First-principles data

Crystal & Symmetry & Method & Result \\
\hline
tetragonal NbNiGe$_{2}$ & P4/nmm & DFT-r2SCAN & magnetic moment 0.0 μB/atom \\
rhombohedral Co$_{2}$NiCu & R3m & DFT-r2SCAN & incompressibility 203 GPa \\
hexagonal CaIrB & P$\bar{6}$m2 & DFT-r2SCAN & V/N 17 Å³ per atom \\
rhombohedral ordered LiTa$_{0.125}$Nb$_{0.875}$O$_{3}$ & R3 & DFT-HSE06 & theoretical E$_{g}$ (with SOC) 4.99 eV \\
C10H18AgN3O6 & P-1, No. 2 & r²SCAN+rVV10 & single-crystal elastic constant C24 2.6 GPa; single-crystal elastic constant C25 3.5 GPa; single-crystal elastic constant C26 2.5 GPa; single-crystal elastic constant C34 1.4 GPa; single-crystal elastic constant C35 -0.7 GPa; single-crystal elastic constant C36 0.5 GPa \\
orthorhombic Ra(OH)Br & Pnma & DFT-r2SCAN & electron occupation of the 2p subshell per oxygen atom 5.3; centre of gravity of the occupied O 2p states with respect to the top of the valence band -1.52 eV; electron occupation of the 1s subshell per hydrogen atom 0.3; centre of gravity of the occupied H 1s states with respect to the top of the valence band -4.23 eV; electron occupation of the 4p subshell per bromine atom 5.8; centre of gravity of the occupied Br 4p states with respect to the top of the valence band -1.02 eV \\
tetragonal ReMnIr$_{6}$ & P4/mmm & DFT-r2SCAN & magnetic moment 0.0 μB/atom \\
monoclinic BiCmBr$_{6}$ & C2 & r²SCAN+rVV10 & electron occupation of the 4p subshell per bromine atom 5.3; centre of gravity of the occupied Br 4p states with respect to the top of the valence band -1.49 eV \\